Computed values

We ran r2SCAN on Be and Zr co-doped wurtzite GaN (16.7% and 16.7% of cation sites, respectively) (zero external stress, single Ga32Be8Zr8N48 SQS cell, lowest-lying free (unconstrained) switching path found, 48-f.u. cell) (remark: not checked against measurements) and found that its switching barrier is 72.3 meV per formula unit. When ceria (Fm-3m) (fluorite lattice, pulled along [100], free to deform laterally and in shear) is calculated with r2SCAN (remark: run without spin, though a magnetic state lies lower at the highest stress; past the first instability in r2SCAN), the volume change (at 7.5% tensile strain) is 4.3 %, the volume change (at 10% tensile strain) is 5.8 %, the volume change (at 12.5% tensile strain) is 7.5 %, the volume change (at 15% tensile strain) is 9.1 %, the volume change (at 17.5% tensile strain) is 10.9 % and the volume change (at 20% tensile strain) is 12.8 %.